At the r2SCANh level, wurtzite-stannite Cu2CdGeS4 in Pmn21 shows a static dielectric constant κ of 9.2.